DFT results

When ZrTa2Ti3Sn3 (Amm2, orthorhombic) is calculated with BEEF-vdW, the volume is 19.8 Å³ per atom.
We ran r2SCAN+SOC on ScInSi2 (P-3m1, trigonal) and found that its volume is 19.9 Å³ per atom.
When MgAg6Al (P4/mmm) is calculated with WC, the volume is 16.7 Å³ per atom.
When In2ZnSiO4 (C2/m, monoclinic) (+1.5% biaxial strain parallel to (001)) is calculated with PET-MAD-S 1.6 (machine-learned potential), the volume is 12.3 Å³ per atom.